According to PBEsol ΔSCF on r2SCAN+rVV10 geometries, a surface Ir atom (bonded to 9 Ir, and to Cl of the adsorbate; 0.1 Å above the adsorbate-free surface's top heavy atom; one of 2 alike) beside intact adsorbed NbCl5 on clean Ir(111) (surface concentration Γ = 0.98 nm⁻²) (remark: its lab check passed, but had no case like this) has an Ir 4f7/2 BE (vs. E_F, one-point calibration to experiment) of 60.64 eV and an Ir 4f7/2 binding energy shift relative to the substrate peak of -0.17 eV.